DFT results

Be-doped polar orthorhombic HfO2 (Pca2₁) with Be on 3.12% of cation sites and charge-compensating vacancies on 1.56% of O sites (ε_biax = 0%, (001) film, one Hf31BeO63 SQS, monodomain, axes: 1 long, 3 along P (P = 0 in fluorite)) was studied in r²SCAN (remark: not checked against measurements), where its elastic tensor component C11 equals 354 GPa, its elastic tensor component C22 equals 388 GPa, its elastic tensor component C33 equals 379 GPa, its elastic tensor component C23 equals 121 GPa, its elastic tensor component C13 equals 103 GPa and its elastic tensor component C12 equals 137 GPa.
Within PBEsol, ferroelectric orthorhombic (Pca2_1) ZrO2 with 1.56% uncompensated oxygen vacancies (per O site) (-2% biaxially strained single-domain (001) film, Zr32O63 cell, axes 1 and 3 along the long axis and the fluorite-referenced polarization, respectively) (remark: not checked against measurements) is found to have an elastic tensor component C11 of 425 GPa, an elastic tensor component C22 of 373 GPa, an elastic tensor component C33 of 377 GPa, an elastic tensor component C23 of 140 GPa, an elastic tensor component C13 of 137 GPa and an elastic tensor component C12 of 194 GPa.
Within r²SCAN, Be-Hf co-doped wurtzite AlN with 25% Be and 25% Hf on the cation sites (zero pressure, one Al24Be12Hf12N48 SQS, single-domain state) (remark: not checked against measurements) is found to have an elastic tensor component C11 of 257 GPa, an elastic tensor component C12 of 122 GPa, an elastic tensor component C13 of 118 GPa, an elastic tensor component C33 of 239 GPa and an elastic tensor component C44 of 105 GPa.
Within r2SCAN+rVV10, polar orthorhombic (Pca21) Hf0.5Zr0.5O2 with Mo on 12.5% of the cation sites and compensating vacancies on 6.25% of the cation sites (stress-free, one quasi-random Zr14Hf12Mo4O64 cell, single domain, axis 1 the long one and 3 along the polarization as counted from fluorite) (remark: not checked against measurements) is found to have an elastic tensor component C11 of 195 GPa, an elastic tensor component C22 of 287 GPa, an elastic tensor component C33 of 287 GPa, an elastic tensor component C23 of 108 GPa, an elastic tensor component C13 of 56 GPa and an elastic tensor component C12 of 93 GPa.
Within LDA, Pca2_1 ZrO2:(Y,Ge) with 6.25% Y and 3.12% Ge on the cation sublattice and 1.56% charge-compensating V_O on the O sublattice (at zero stress, single quasirandom Zr29Y2GeO63 supercell without domain walls, tensor axes: 1 long axis, 3 along P (P = 0 in fluorite)) (remark: not checked against measurements) is found to have an elastic tensor component C11 of 344 GPa, an elastic tensor component C22 of 389 GPa, an elastic tensor component C33 of 378 GPa, an elastic tensor component C23 of 134 GPa, an elastic tensor component C13 of 118 GPa and an elastic tensor component C12 of 149 GPa.
Within r²SCAN, polar orthorhombic (Pca21) HfO2 with Al on 6.25% of the cation sites and compensating vacancies on 1.56% of the O sites ((111) film at -1% biaxial strain, one quasi-random Hf30Al2O63 cell, single domain, axis 1 the long one and 3 along the polarization as counted from fluorite) (remark: not checked against measurements) is found to have an elastic tensor component C11 of 346 GPa, an elastic tensor component C22 of 411 GPa, an elastic tensor component C33 of 414 GPa, an elastic tensor component C23 of 137 GPa, an elastic tensor component C13 of 105 GPa and an elastic tensor component C12 of 138 GPa.
Within r2SCAN+rVV10, polar orthorhombic (Pca21) HfO2 with Sc on 12.5% of the cation sites and compensating vacancies on 3.12% of the O sites (stress-free, one quasi-random Hf28Sc4O62 cell, single domain, axis 1 the long one and 3 along the polarization as counted from fluorite) (remark: not checked against measurements) is found to have an elastic tensor component C11 of 383 GPa, an elastic tensor component C22 of 400 GPa, an elastic tensor component C33 of 398 GPa, an elastic tensor component C23 of 132 GPa, an elastic tensor component C13 of 116 GPa and an elastic tensor component C12 of 151 GPa.
Within PBEsol, wurtzite Al0.75Sc0.25N:Si with 6.25% cation-site substitution and 2.08% of cation sites vacant for charge compensation ((0001) film, ε_xx = ε_yy = 0%, single SQS cell (Al32Sc12Si3N48), single ferroelectric domain) (remark: not checked against measurements) is found to have an elastic tensor component C11 of 304 GPa, an elastic tensor component C12 of 141 GPa, an elastic tensor component C13 of 117 GPa, an elastic tensor component C33 of 216 GPa and an elastic tensor component C44 of 93 GPa.
Be-Si co-doped wurtzite AlN with 16.7% Be and 16.7% Si on the cation sites (zero pressure, one Al32Be8Si8N48 SQS, single-domain state) was studied in r²SCAN (remark: not checked against measurements), where its elastic tensor component C11 equals 398 GPa, its elastic tensor component C12 equals 123 GPa, its elastic tensor component C13 equals 101 GPa, its elastic tensor component C33 equals 388 GPa and its elastic tensor component C44 equals 126 GPa.
Within HSE06, Li-Ti co-doped wurtzite AlN with 4.17% Li and 8.33% Ti on the cation sites (zero pressure, one Al42Ti4Li2N48 SQS, single-domain state) (remark: not checked against measurements) is found to have an elastic tensor component C11 of 367 GPa, an elastic tensor component C12 of 136 GPa, an elastic tensor component C13 of 115 GPa, an elastic tensor component C33 of 323 GPa and an elastic tensor component C44 of 113 GPa.
Sc-doped polar orthorhombic Hf0.5Zr0.5O2 (Pca2₁) with Sc on 12.5% of cation sites and charge-compensating vacancies on 3.12% of O sites (ε_biax = +2%, (001) film, one Hf14Zr14Sc4O62 SQS, monodomain, axes: 1 long, 3 along P (P = 0 in fluorite)) was studied in r²SCAN (remark: not checked against measurements; the polar phase is strongly distorted), where its elastic tensor component C11 equals 218 GPa, its elastic tensor component C22 equals 341 GPa, its elastic tensor component C33 equals 358 GPa, its elastic tensor component C23 equals 103 GPa, its elastic tensor component C13 equals 63 GPa and its elastic tensor component C12 equals 58 GPa.
polar orthorhombic (Pca21) Hf0.5Zr0.5O2 with Ge on 3.12% of the cation sites (stress-free, one quasi-random Zr16Hf15GeO64 cell, single domain, axis 1 the long one and 3 along the polarization as counted from fluorite) was studied in r2SCAN+rVV10 (remark: not checked against measurements), where its elastic tensor component C11 equals 363 GPa, its elastic tensor component C22 equals 395 GPa, its elastic tensor component C33 equals 391 GPa, its elastic tensor component C23 equals 131 GPa, its elastic tensor component C13 equals 108 GPa and its elastic tensor component C12 equals 139 GPa.